{"formula": "rhombohedral tetraphosphorus triselenide", "sg": "R3m", "xc": "DFT (r2SCAN)", "net moment [μB/atom]": 0.00}